DFT results

| formula | space group | system | functional | remark | result | measured |
|---|---|---|---|---|---|---|
| C15 LaRu2 | - | - | DFT-HSE06 | - | frequency of the lowest Γ-point optical mode (negative values denote imaginary frequencies) -62.96 1/cm | - |
| W2MoSiC4 | P3m1 | - | r²SCAN-L | - | cell volume per atom 12 Å³ per atom | - |
| ScAgGa | P-6m2 | +1.5% [1-100] uniaxial strain | DFT-HSE06 | without LO-TO splitting | highest phonon wavenumber at q = 0 (without LO–TO splitting) 210 1/cm | - |
| germanium dioxide | C2/m | - | DFT-HSE06 | - | calculated bandgap 4.3 eV | GeO2 (amorphous): optical gap = 5.63 eV |
| Na3VH6 | R-3 | - | DFT-PBEsol | without LO-TO splitting | highest phonon wavenumber at q = 0 (without LO–TO splitting) 1611 1/cm | - |
| Sc3AlN4 | Pm-3m | +3% biaxial strain in the (001) plane | HSE12s | - | calculated bandgap 1.6 eV | - |
| KPbIrH6 | F-43m | - | DFT-r2SCAN | - | cell volume per atom 13 Å³ per atom | - |
| Be3Mg2CdSe6 | C2 | - | DFT-r2SCAN | - | cell volume per atom 22 Å³ per atom | - |